First-principles data

We ran r2SCAN+rVV10 on the Ta₃Al₂C(110) [P4₁32]/Al(110) [Fm3̄m] interface and found that its ideal work of separation is 3.24 J/m^2, its shortest nearest-neighbour distance across the interface is 2.62 Å and its contact potential difference Φ(Ta₃Al₂C) − Φ(Al) is -0.116 eV.